Simulation summary

NiAs-type beryllium telluride (#194) by MACE-MPA-0 (machine-learned potential) => volume per atom 19 Å3/atom
tetragonal CaCu₂InS₄ (#121) by r2SCAN+D3(BJ) => volume per atom 19 Å3/atom